Calculated properties

Calculations on Sc₃NbN₄ (Cmmm, orthorhombic) with SevenNet-0 (machine-learned potential) yield a V/N of 11.2 Å^3/atom.